When the reaction of H3PO4 with SiF3–OSi(OH)F2 (model compound for SiO2) that cleaves the Si–O linkage in aqueous solution (3 further explicit waters, etchant at 1 mol/L, associative path) is calculated with ωB97M-V/SMD//B3LYP-D4 (remark: this method missed its lab check), the Gibbs energy of the second intermediate relative to the separated reactants (adduct, 25 °C) is 3.0 kJ/mol and the Gibbs energy of the product complex relative to the separated reactants (25 °C) is 16.0 kJ/mol.

We ran ωB97M-V/C-PCM//B3LYP-D4 on HF-mediated Si–O bond cleavage of SiH3-OH in water (3 further explicit waters, etchant at 1 mol/L, associative path) (remark: this method missed its lab check) and found that its Gibbs energy of the second intermediate relative to the separated reactants (adduct, 25 °C) is 3.2 kJ/mol and its Gibbs energy of the product complex relative to the separated reactants (25 °C) is 14.2 kJ/mol.